DFT-PBEsol run on CaYAuSn (space group F-43m, no. 216) finished: calculated energy band gap = 0.00 eV
DFT-HSE06 run on GaAlBAs3 (space group Imm2, no. 44), neutral Ga vacancy, 54 atoms per supercell, pure elements as reference (remark: doubtful: it includes the strain energy of another functional's geometry) finished: E_f = 3.01 eV
HISS+SOC run on Hf2S3Te (space group C2/m), sheet, 4 layers finished: calculated energy band gap = 0.65 eV
DFT-PBEsol run on TiZnGa, (11-20) film, about 8 Å thick, with Al for the outermost Ga finished: mean nearest-neighbor separation = 2.559 angstrom, vertical height h between the lowest and highest atoms = 6.665 angstrom, separation between a replacement atom and the closest atom in the rest of the thin film = 2.503 angstrom